First-principles data

## monoclinic wolframite-type copper(II) tungstate
r²SCAN results
modulus of rigidity: 60 GPa
Young's modulus: 158 GPa

## AgRe2Hf3 in P4/mmm, no. 123
r²SCAN results
modulus of rigidity: 66 GPa
Young's modulus: 175 GPa

## FeCdCl4 in P-42c, no. 112
r²SCAN+U+rVV10 results
modulus of rigidity: 4 GPa
Young's modulus: 12 GPa

## ZrSnSe4 in P2/m
r²SCAN+rVV10 results
modulus of rigidity: 18 GPa
Young's modulus: 46 GPa

## Ga4Au4Sr3 in Immm, no. 71
r²SCAN results
modulus of rigidity: 22 GPa
Young's modulus: 58 GPa

## Ga2Rh3Ca in P6/mmm, no. 191
r²SCAN results
modulus of rigidity: 66 GPa
Young's modulus: 172 GPa

## Ga6Mn2Sc3 in Pnma, no. 62
r²SCAN results
modulus of rigidity: 55 GPa
Young's modulus: 136 GPa

## SnIrTh in P-62m, no. 189
r²SCAN results
modulus of rigidity: 61 GPa
Young's modulus: 159 GPa

## NiTa in R-3m, no. 166
r²SCAN results
modulus of rigidity: 108 GPa
Young's modulus: 281 GPa

## VAcO4 in P21/c, no. 14
r²SCAN+U results
modulus of rigidity: 41 GPa
Young's modulus: 109 GPa

## Pd5Ti in Cmmm, no. 65
r²SCAN results
modulus of rigidity: 70 GPa
Young's modulus: 188 GPa

## Mg6Se5S in C2/m
r²SCAN+rVV10 results
modulus of rigidity: 49 GPa
Young's modulus: 120 GPa

## ZrHf14PdO32 in P1, no. 1
r²SCAN results
modulus of rigidity: 101 GPa
Young's modulus: 262 GPa

## Y5Si2As2 in Cmce, no. 64
r²SCAN results
modulus of rigidity: 42 GPa
Young's modulus: 107 GPa

## InTcZr2 in P4/mmm, no. 123
r²SCAN results
modulus of rigidity: 61 GPa
Young's modulus: 158 GPa

## ZnAuB4C16N16 in C2/m
r²SCAN+rVV10 results
modulus of rigidity: 7 GPa
Young's modulus: 19 GPa

## MgCaTe2O8 in P2/c, no. 13
r²SCAN+rVV10 results
modulus of rigidity: 51 GPa
Young's modulus: 131 GPa

## Co12NdB6 in R-3m, no. 166
r²SCAN results
modulus of rigidity: 122 GPa
Young's modulus: 307 GPa

## ZrAg2Se3 in C2/m, no. 12
r²SCAN results
modulus of rigidity: 13 GPa
Young's modulus: 35 GPa

## Sr2CuN2 in I4/mmm
r²SCAN results
modulus of rigidity: 36 GPa
Young's modulus: 93 GPa

## delta-titanium mononitride
r²SCAN+rVV10 results
modulus of rigidity: 206 GPa
Young's modulus: 504 GPa
lab value: shear modulus = 210 GPa (polycrystal, 298 K), Young's modulus = 343 GPa

## V9Te8 in P1
r²SCAN results
modulus of rigidity: 31 GPa
Young's modulus: 76 GPa

## Fe6MnSi in Cmmm, no. 65
r²SCAN results
modulus of rigidity: 70 GPa
Young's modulus: 183 GPa

## In3Zn2Ba3 in Cmcm, no. 63
r²SCAN+rVV10 results
modulus of rigidity: 17 GPa
Young's modulus: 43 GPa

## TiY2N3 in I4/mmm, no. 139
r²SCAN results
modulus of rigidity: 137 GPa
Young's modulus: 328 GPa

## Be35RhO36 in P3m1
r²SCAN results
modulus of rigidity: 151 GPa
Young's modulus: 368 GPa

## K2GeTe4 in P21/c
r²SCAN results
modulus of rigidity: 5 GPa
Young's modulus: 13 GPa

## Ni6CaGe4 in P-6m2, no. 187
r²SCAN results
modulus of rigidity: 58 GPa
Young's modulus: 153 GPa

## Cd2CsCl5 in Cmcm, no. 63
r²SCAN+rVV10 results
modulus of rigidity: 13 GPa
Young's modulus: 32 GPa

## V2TiO4 in Fd-3m, no. 227
r²SCAN+U results
modulus of rigidity: 68 GPa
Young's modulus: 181 GPa

## Ti5AgSn3 in P63/mcm
r²SCAN results
modulus of rigidity: 65 GPa
Young's modulus: 165 GPa

## Rb4OI2 in I4/mmm, no. 139
r²SCAN+rVV10 results
modulus of rigidity: 6 GPa
Young's modulus: 17 GPa